Calculated properties

Compound & Symmetry & System & Functional & Mean outward shift of the defect site's first shell of neighbours [Å] & Largest shift of a host atom [Å] \\
\hline
Ga$_{3}$AlNP$_{3}$ & P3m1 & neutral antisite gallium on the aluminum sublattice, 32-atom host supercell & r2SCAN & 0.000 & 0.004 \\